Computed values

compound  space group  case  theory  remark  relaxation volume in charge state 0 [Å³]  slope of the defect formation energy versus biaxial strain in the (001) plane (tensile positive) for charge state 0 [meV/%]  minimum ∂E_form/∂ε over orientations, uniaxial tension along [110] with lateral relaxation, charge state 0 [meV/%]  strain derivative of the defect formation energy for uniaxial stress along [110] (tensile strain positive), charge state 0, maximum over defect orientations [meV/%]
zinc-blende AlAs  F-43m  Si on Al's site next to a vacancy of As, in its lowest form at each charge  DD-r2SCAN  not checked against measurements  -22.5  115  -4  117